Calculated properties

With HSE06, we obtain for ordered Mg₀.₅Zn₀.₅O (Pmmn, #59) a computed electronic band gap of 4.19 eV. Experimentally, Mg0.5Zn0.5O (alloy) has a band gap of 4.5 eV (film, metastable solid solution).

Calculations on the YAuCuSi₂(100) surface (I4̄m2, #119) (10.1 Å film) with HSEsol yield a computed electronic band gap of 0.00 eV.

Calculations on the WPtNi₂(100) surface (I4̄m2, #119) (7.3 Å film) with HSE06 yield a computed electronic band gap of 0.00 eV.

Calculations on MgBeSe₂ (Cm, #8) with PBEsol yield a computed electronic band gap of 2.67 eV.

With HISS, we obtain for PdAu₃In₃Sn₃ (P3m1, #156) a computed electronic band gap of 0.00 eV.

Calculations on the Ti₆Ru₅Ir(001) surface (Immm, #71) (12.9 Å film) with MS-PBEl yield a computed electronic band gap of 0.00 eV.

Calculations on the InTeS₂(112̄0) surface (R3̄m, #166) (13.2 Å film) with r²SCAN yield a computed electronic band gap of 0.00 eV.

Calculations on the NaFeF₃(100) surface (Pnma, #62) (8.5 Å film) with PBEsol+DMFT yield a computed electronic band gap of 4.35 eV.

With r2SCAN+D3(BJ), we obtain for an ultrathin sheet of Hf₂TaSSe₅ (Cm, #8) (1 layer) a computed electronic band gap of 0.00 eV.

Calculations on SnSi5N8 (Pm) with HSE06 yield a computed electronic band gap of 4.65 eV.

Calculations on the SrPt₃Si₂(101̄0) surface (P6₃/mmc, #194) (3.6 Å film) with SCAN+rVV10 yield a computed electronic band gap of 0.00 eV.

Calculations on a (010) film of TiRh2 (about 8 Å thick) with HSE06 yield a computed electronic band gap of 0.00 eV.

Calculations on CaIrGaSn (Cmc2₁, #36) with r²SCAN yield a computed electronic band gap of 0.00 eV.

Calculations on NdH₂O₂Cl (P2₁/m, #11) with PBEsol yield a computed electronic band gap of 0.37 eV.

With HSE06, we obtain for the Hf₂PtNiSi₂(112̄0) surface (R3m, #160) (4.2 Å film) a computed electronic band gap of 0.47 eV.

Calculations on the (110) surface of HfTiMoNi (P4mm) (4.5 Å film) with PBEsol yield a computed electronic band gap of 0.00 eV.

With HISS, we obtain for IrGeP (Pmn21) a computed electronic band gap of 0.73 eV.

With HSE06, we obtain for CsIF₆ (R3̄, #148) a computed electronic band gap of 5.40 eV.

With r2SCAN+rVV10, we obtain for an ultrathin sheet of ordered HfS₁.₅Se₀.₅ (P3̄m1, #164) (2 layers) a computed electronic band gap of 1.18 eV.

With LDA (VWN), we obtain for a sheet of NiS2 (P21/c) (4 layers) (remark: doubtful: the gap is so narrow that the bands may be crossed or inverted) a computed electronic band gap of 0.11 eV. When bulk NiS2 (vaesite, Pa-3) is measured, the band gap is 0.3 eV (300 K, approximate value).

Calculations on CsCuCdSeS (C2/m, #12) with r²SCAN yield a computed electronic band gap of 2.27 eV.

With HISS, we obtain for the Mo₅Ir₄Ni(101) surface (P4/mmm, #123) (10.8 Å film) a computed electronic band gap of 0.00 eV.

Calculations on MgNiN (P4/mmm, #123) with LDA yield a computed electronic band gap of 0.00 eV.

Calculations on the V₉Cu(010) surface (Cmmm, #65) (4.0 Å film) with HSE03 yield a computed electronic band gap of 0.00 eV.

With GW (G0W0 from PBE), we obtain for ordered In₀.₅Ga₀.₅AlS₃ (R3, #146) a computed electronic band gap of 2.52 eV.

With vdW-DF3-opt2, we obtain for HfSSe (Cm) a computed electronic band gap of 0.59 eV.

With N12, we obtain for the Ca₂CdAsBi(110) surface (Cmc2₁, #36) (8.6 Å film) a computed electronic band gap of 0.30 eV.

With r²SCAN, we obtain for the MgLaPd₂Ge₂(101̄0) surface (P3̄m1, #164) (3.7 Å film) a computed electronic band gap of 0.00 eV.

With RS-DDH+SOC, we obtain for SrMg2SbBi (Cm) a computed electronic band gap of 0.87 eV.

Calculations on the zircon-type LuCrO₄(110) surface (7.4 Å film) with PBEsol yield a computed electronic band gap of 0.00 eV.

With LDA, we obtain for the BaPdSiGe₂(100) surface (I4mm, #107) (9.0 Å film) a computed electronic band gap of 0.00 eV.

With r²SCAN, we obtain for the (010) surface of Cu2SnS3 (Fdd2) (11.4 Å film) a computed electronic band gap of 0.30 eV.